Simulation summary

Crystal, Space group, Case, Method, Remark, Result
C28H12F4N4O2S2, P-1, at 4 GPa, LDA, doubtful: the gap is so narrow that the bands may be inverted, harmonic mean of the directional hole effective masses 0.928 m_e
AlKSe2O8, P-3m1, at 8 GPa, PBEsol, doubtful, harmonic mean of the directional hole effective masses 2.504 m_e
CuS2TaO7, Cmcm, -, rev-vdW-DF2, -, harmonic mean of the directional hole effective masses 5.515 m_e; median photon energy of the optical transitions 6.468 eV
KAuH3, I4/mmm, -, LDA, -, harmonic mean of the directional hole effective masses 0.247 m_e